Task: estimate the DFT (PBEsol) result for silver aluminum selenide (space group P-4m2, #115) ((001) biaxial strain, ε∥ = +3%, ε⊥ = 0).
Answer: optical absorption threshold at 10 per micron 2.339 eV, spectral reflectance at 589 nm 24.39 %, index of refraction at 589 nm 2.888, imaginary part of the refractive index at 589 nm 0.401, index of refraction at 193 nm 2.087 and imaginary part of the refractive index at 193 nm 2.100
In the lab, unstrained AgAlSe2 (chalcopyrite, I-42d) shows a refractive index of 2.47.

Q: What does evGW0@r2SCAN give for zirconium germanate (space group C2/m, #12)?
A: The optical absorption threshold at 10 per micron is 7.111 eV, the spectral reflectance at 589 nm is 8.694 %, the index of refraction at 589 nm is 1.836, the imaginary part of the refractive index at 589 nm is 0.000, the index of refraction at 193 nm is 2.194 and the imaginary part of the refractive index at 193 nm is 0.000.

Task: estimate the DFT (r2SCAN) result for BaLaBiZrO6 (space group R3, #146).
Answer: optical absorption threshold at 10 per micron 4.235 eV, spectral reflectance at 589 nm 14.51 %, index of refraction at 589 nm 2.231, imaginary part of the refractive index at 589 nm 0.000, index of refraction at 193 nm 2.382 and imaginary part of the refractive index at 193 nm 1.596

Q: What does HSE06+D3(BJ) give for C2H3CuClN (space group P2_1/m, #11) (in the unit cell of C2H3AuClN)?
A: The optical absorption threshold at 10 per micron is 4.707 eV, the spectral reflectance at 589 nm is 7.711 %, the index of refraction at 589 nm is 1.769, the imaginary part of the refractive index at 589 nm is 0.000, the index of refraction at 193 nm is 1.696 and the imaginary part of the refractive index at 193 nm is 0.689.